| Compound | Symmetry | Method | Result | observed |
|---|---|---|---|---|
| Al5Mo | C2/m | r2SCAN | ρ_calc 4.16 g/cm^3; decomposition energy ΔE_d (compound minus competing phases) 132 meV/atom; E_coh per atom 4.07 eV atom⁻¹; DOS(E_F) 0.43 per eV per atom | Al5Mo (phase not stated): density = 3.981 g/cm³ (X-ray) |
| Lu4S5 | I4/m | PBEsol | ρ_calc 7.71 g/cm^3; DOS(E_F) 0.28 per eV per atom | - |
| CsKNb2O6 | R3m | r2SCAN | ρ_calc 5.33 g/cm^3; decomposition energy ΔE_d (compound minus competing phases) 114 meV/atom; E_coh per atom 5.77 eV atom⁻¹ | - |
| CuPd2LiH | P4/mmm | r2SCAN | ρ_calc 8.50 g/cm^3; E_coh per atom 3.48 eV atom⁻¹; DOS(E_F) 0.239 per eV per atom | - |